First-principles data

InGaZnO4 in a low-density amorphous state at 5.53 g/cm³, O atom (bonded to 3 In at 2.05 to 2.13 Å), defect-free quenched configuration #3; r2SCAN (remark: such values missed their lab check; a learned potential made the glass); C_Q (e²qQ/h) of ¹⁷O: 3.14 MHz; EFG asymmetry parameter η: 0.43